{"formula": "tetragonal SrInAlTe4(100)", "sg": "#125", "case": "film thickness 12.4 Å", "xc": "r²SCAN+rVV10", "surface energy [J/m²]": 0.32}
{"formula": "tetragonal ZrIr2Pt", "sg": "#123", "case": "neutral point defect V(Ir), simulation box of 32 atoms", "xc": "r²SCAN", "mean outward shift of the defect site's first shell of neighbours [Å]": -0.011, "largest shift of a host atom [Å]": 0.078}
{"formula": "gamma-MoC", "sg": "#187", "case": "point defect Co(Mo), substituted fraction x = 1/18", "xc": "HSE06", "substitution energy [eV]": 3.58}
{"formula": "trigonal Cs3Cl2Br", "sg": "#164", "case": "point defect Se(Br), substituted fraction x = 1/4", "xc": "HSE06", "theoretical widest gap near the Fermi level [eV]": 2.918, "theoretical gap between filled and empty levels [eV]": 1.339, "net spin moment of the cell [μB]": 1, "largest spin moment on one atom [μB]": 0.516}
{"formula": "scheelite LuVO4", "case": "point defect K(Lu), substituted fraction x = 1/8", "xc": "r²SCAN", "substitution energy [eV]": 10.20}
{"formula": "TiSnS3Se", "case": "neutral point defect V(S) (site 4 of 6) in a sheet, 36-atom host supercell, chemical potentials taken from the elemental phases", "xc": "HSE06", "defect formation energy [eV]": 1.44}
{"formula": "tetragonal TiW2(100)", "sg": "#139", "case": "film thickness 11.0 Å", "xc": "LDA", "density of states within about 0.2 eV of the Fermi level [states/eV per atom]": 1.042}
{"formula": "MgTe", "sg": "P42/mnm", "case": "(100) surface, 15.5 Å film", "xc": "revTPSS", "surface energy [J/m²]": 0.21}
{"formula": "tetragonal URu2Si2(100)", "sg": "#139", "case": "film thickness 8.2 Å", "xc": "r²SCAN", "remark": "not the ground state; doubtful", "work function [eV]": 4.27}
{"formula": "rhombohedral IrCo2Pt(11-20)", "sg": "#166", "case": "film thickness 7.9 Å", "xc": "r²SCAN", "work function [eV]": 4.66}
{"formula": "triclinic TaW2MoS8", "sg": "#1", "case": "neutral point defect S(W) (site 1 of 2), 24-atom host supercell, chemical potentials taken from the elemental phases", "xc": "LDA", "remark": "doubtful: it includes the strain energy of another functional's geometry", "defect formation energy [eV]": 4.43}
{"formula": "triclinic PdNi2Ge2", "sg": "#1", "case": "point defect Au(Pd) (12-fold site), substituted fraction x = 1/6", "xc": "HSE06", "density of states within about 0.4 eV of the Fermi level [states/eV per atom]": 0.284}